Computed values

tetragonal potassium gallium disulfide (I-42d, No. 122), face: (0 0 1) / r²SCAN+rVV10 / mean surface energy of the equilibrium shape: 0.54 J/m² / share of the equilibrium shape on its main form of face: 39 % / flatness of the equilibrium shape: 1 / elongation of the equilibrium shape: 1.14 / sphericity of the equilibrium shape: 0.94 / formation energy of a 5 nm particle: -1.090 eV per atom